Simulation summary

formula & symmetry & system & method & remark & result \\
\hline
diamond cubic Si & Fd-3m & Cr on Si's site, charge 0, spin 1, about Td symmetry, nucleus: Si with 4 Si at 2.35 to 2.36 Å, 5.95 Å from the atom with the most spin, mean of 12 alike & HSE & may be spin-contaminated & ∫(ρ↑ − ρ↓) dV over the atom's Voronoi cell -0.017 electrons; s contribution to the site's PAW-sphere spin magnetisation -0.001 electrons; spin-up minus spin-down p occupation in the atom's PAW sphere -0.007 electrons; d-orbital spin population in the atom's PAW sphere -0.001 electrons \\
4H-SiC & - & titanium interstitial defect, 4H polytype, charge +1, spin 3/2, about C3v symmetry, nucleus: Si with 4 C at 1.88 to 1.89 Å, 3.68 Å from the atom with the most spin, mean of 3 alike & DD-PBE0 on HSE06 geometries & - & ∫(ρ↑ − ρ↓) dV over the atom's Voronoi cell 0.016 electrons \\
β-Si3N4 & P63/m & Ti on Si's site, charge -1, spin 1/2, about Cs symmetry, nucleus: Si with 4 N at 1.67 to 1.74 Å, 2.99 Å from the atom with the most spin, mean of 2 alike & HSE & - & ∫(ρ↑ − ρ↓) dV over the atom's Voronoi cell 0.007 electrons; s contribution to the site's PAW-sphere spin magnetisation 0.003 electrons; spin-up minus spin-down p occupation in the atom's PAW sphere 0.004 electrons \\
α-quartz SiO2 & P3221 & Al on Si's site next to Ge on Si's site, charge 0, spin 1/2, about C1 symmetry, nucleus: Si with 4 O at 1.59 to 1.62 Å, 3.5 Å from the atom with the most spin & PBEsol on HSE06 geometries & HSE06, which gave the structure, may spread the hole too far & ∫(ρ↑ − ρ↓) dV over the atom's Voronoi cell -0.001 electrons \\
Si2N2O & Cmc21 & N on O's site next to a vacancy of O, charge +2, spin 1/2, about Cs symmetry, nucleus: Si with 1 O at 1.61 Å and 3 N at 1.70 to 1.75 Å, 4.18 Å from the atom with the most spin, mean of 2 alike & PBEsol on HSE06 geometries & - & ∫(ρ↑ − ρ↓) dV over the atom's Voronoi cell 0.004 electrons \\
monoclinic HfO2 & P21/c & vacancy of Hf, charge -1, spin 1/2, about C1 symmetry, nucleus: Hf with 7 O at 2.02 to 2.26 Å, 3.1 Å from the atom with the most spin & PBEsol on HSE06 geometries & the state is in doubt & ∫(ρ↑ − ρ↓) dV over the atom's Voronoi cell 0.003 electrons \\
gallium phosphide (GaP) & - & vacancy–vacancy defect pair (V$_\text{Ga}$–V$_\text{P}$), charge -1, spin 1/2, about Cs symmetry, nucleus: Ga with 4 P at 2.36 to 2.39 Å, 6.78 Å from the atom with the most spin & r2SCAN on HSE06 geometries & this charge is never the stable one & ∫(ρ↑ − ρ↓) dV over the atom's Voronoi cell 0.006 electrons \\
rutile SnO2 & P42/mnm & Mg on Sn's site, charge +1, spin 3/2, about Cs symmetry, nucleus: Sn with 6 O at 2.02 to 2.20 Å, 2.2 Å from the atom with the most spin, mean of 2 alike & HSE & a lower, rearranged state exists; the ground state is unsure & ∫(ρ↑ − ρ↓) dV over the atom's Voronoi cell -0.007 electrons; s contribution to the site's PAW-sphere spin magnetisation -0.003 electrons; spin-up minus spin-down p occupation in the atom's PAW sphere -0.007 electrons; d-orbital spin population in the atom's PAW sphere -0.003 electrons; f-electron spin density integrated over the atomic PAW sphere 0.001 electrons \\